Calculated properties

| Compound | Space group | Case | Theory | Remark | Result |
|---|---|---|---|---|---|
| Al8As7Sb | F-43m, No. 216 | strontium atom occupying an aluminum lattice site (Sr_{Al}), an ordered alloy, on the 16e site with 4 As neighbours at a mean 2.48 Å, with the pure elements as reservoirs | r2SCAN with HSE06 band edges | not converged with the cell's size; not checked against measurements | energy of defect formation with the Fermi level at the gap centre 0.76 eV; ground-state defect charge for EF − EV = Eg/2 -1 e |
| Al7N8Sc | Cm, No. 8 | gadolinium atom occupying an aluminum lattice site (Gd_{Al}), an ordered alloy, on the 2a site with 4 N neighbours at a mean 1.91 Å, with the pure elements as reservoirs | r2SCAN with HSE06 band edges | not converged with the cell's size; the guest's 4f shell is frozen; not checked against measurements | energy of defect formation with the Fermi level at the gap centre 1.31 eV; ground-state defect charge for EF − EV = Eg/2 0.00 e |
| Al4AsSb3 | P-43m, No. 215 | boron in an interstitial position (B_{i}), an ordered alloy, with the pure elements as reservoirs | HSE | a lower state may be missing; not checked against measurements | energy of defect formation with the Fermi level at the gap centre 3.51 eV; ground-state defect charge for EF − EV = Eg/2 1 e; E_f(q = +1, EF = E_VBM) 2.80 eV; E_f(q = 0, EF = E_VBM) 3.80 eV; E_f(q = -1, EF = E_VBM) 4.81 eV |
| cubic TeZn | - | rhodium atom occupying a zinc lattice site (Rh_{Zn}), with the pure elements as reservoirs | r2SCAN+rVV10 with HSE06 band edges | not checked against measurements | energy of defect formation with the Fermi level at the gap centre 1.99 eV; ground-state defect charge for EF − EV = Eg/2 0.00 e |